* V6Te3Se (space group Amm2): rev-vdW-DF2 (remark: doubtful: it relaxed to a cell whose proportions differ from the given one's by over 8%) formation energy per atom -0.28 eV per atom
* orthorhombic Y4CBiSb (space group Cmcm): HSE06 formation energy per atom -0.90 eV per atom
* orthorhombic Mg5Sb (space group Cmmm): PBEsol+D3(BJ) (remark: doubtful: it includes the strain energy of another functional's geometry) formation energy per atom -0.12 eV per atom
* Zr3TiMo2N6 (space group C2/m): r2SCAN formation energy per atom -1.19 eV per atom
* rhombohedral Pb3SrNaB3N6 (space group R-3m): r2SCAN formation energy per atom -0.45 eV per atom
* tetragonal CdLi2SiS4 (space group I-4): MS-PBEl (remark: doubtful: it includes the strain energy of another functional's geometry) formation energy per atom -0.99 eV per atom
* tetragonal ordered Pt3Si0.25Ge0.75 (space group P-42m): PET-OMat-S (machine-learned potential) formation energy per atom -0.35 eV per atom
* monoclinic Cr3Zn2O8 (space group C2/m): PBEsol formation energy per atom -1.75 eV per atom
* tetragonal Cu7Ag3 (space group P4/mmm): MACE-MPA-0 (machine-learned potential) formation energy per atom 0.05 eV per atom
* TiIrCo4 (space group F-43m): optB88-vdW (remark: doubtful: it includes the strain energy of another functional's geometry) formation energy per atom -0.24 eV per atom
* CaFeC (space group P4/nmm): MACE-MPA-0 (machine-learned potential) formation energy per atom -0.17 eV per atom
* Nb2Sn3S7Se3 (space group Cm): rev-vdW-DF2 formation energy per atom -0.66 eV per atom
* GeGaSbSe (space group P3m1): MS1 (remark: doubtful: it includes the strain energy of another functional's geometry) formation energy per atom -0.20 eV per atom
* FeNi6 (space group R-3): r2SCAN+rVV10 formation energy per atom -0.05 eV per atom
* cubic SnIrHf (space group F-43m): mBEEF (remark: doubtful: it includes the strain energy of another functional's geometry) formation energy per atom -0.82 eV per atom
* SrTiSb2 (space group R-3m): PBEsol formation energy per atom -0.66 eV per atom
* tetragonal RhMo2V3 (space group P4/mmm): LDA (remark: doubtful: it includes the strain energy of another functional's geometry) formation energy per atom -0.19 eV per atom
* Au5Cu4Ga2 (space group C2/m): PBEsol formation energy per atom -0.10 eV per atom
* tetragonal Al4NiY2Si2 (space group I4/mmm): PBEsol formation energy per atom -0.66 eV per atom
* orthorhombic GaZnIrFe2RuTi2 (space group I2_12_12_1): r2SCAN (remark: doubtful: it includes the strain energy of another functional's geometry) formation energy per atom -0.40 eV per atom
* monoclinic GaIn3TeSe3 (space group Pm): HSE06+D3(BJ) (remark: doubtful: it includes the strain energy of another functional's geometry) formation energy per atom -0.54 eV per atom
* Ag2Cu (space group Fmmm): SevenNet-l3i5 (machine-learned potential) formation energy per atom 0.02 eV per atom
* monoclinic InCuAu3 (space group P2_1/c): BEEF-vdW (remark: doubtful: it includes the strain energy of another functional's geometry) formation energy per atom -0.05 eV per atom
* monoclinic Cd7ZnHg2S4Se6 (space group Cm): PET-OMAD-S (machine-learned potential) formation energy per atom -0.51 eV per atom